Calculated properties

Compound & System & Theory & Remark & Result \\
\hline
S at the symmetric [1$\bar{1}$00] tilt grain boundary with (11$\bar{2}$2) boundary plane in hcp Ru & solute swapped for a Ru atom 2.3 Å from the plane of the boundary, one per 0.95 nm² of boundary area & r2SCAN & this method missed its lab check & segregation energy ΔE$_{seg}$ from a bulk Ru substitutional site (negative if bound) -0.18 eV \\
F impurity at the coincidence-matched Ru(0001)/Ta(110) (bcc) heterointerface & interfacial solute density of one atom per 0.76 nm², 6:5 surface cells in coincidence at 19.5°, tantalum layer strained by 0.2% and -1.8% & RPBE & not checked against measurements; an idealized interface, with no sites tried inside the Ta & segregation energy at the preferred site with respect to the substitutional position in bulk Ru (negative = exothermic) -3.03 eV \\
S-segregated Ru(0001)/TiN(001) coincidence interface & one impurity atom per 1.01 nm², near-coincidence match of 16:11 surface cells, in-plane rotation 4.3°, misfit accommodated by straining TiN 3.1% and -0.2% & r2SCAN & not checked against measurements; an idealized interface, with no sites tried inside the TiN & segregation energy at the preferred site with respect to the substitutional position in bulk Ru (negative = exothermic) -2.49 eV \\